Calculated properties

With PBEsol, we obtain for NiCo₂SiGe (P3m1) ([112̄0]–[0001] shear strain: +2.25%) a near-Fermi-level density of states (DOS, window half-width ≈ 0.2 eV) of 0.778 states/eV per atom, a strain energy E_s of 1.317 meV atom⁻¹ and a shear component of the stress tensor of 1.584 GPa.
With r2SCAN, we obtain for MoNbCN (R3m) a near-Fermi-level density of states (DOS, window half-width ≈ 0.2 eV) of 0.372 states/eV per atom and a ⟨v_F⟩ of 5.398 10⁵ m/s.
Calculations on BiTaC₂ (bismuth tantalum carbide) (P6₃mc) with PBE+D3(BJ) (remark: doubtful) yield a near-Fermi-level density of states (DOS, window half-width ≈ 0.2 eV) of 0.199 states/eV per atom.
With PBE, we obtain for the Ir-Pt-Al compound IrPtAl₂ (P4/mmm) a near-Fermi-level density of states (DOS, window half-width ≈ 0.2 eV) of 0.239 states/eV per atom and a ⟨v_F⟩ of 8.652 10⁵ m/s.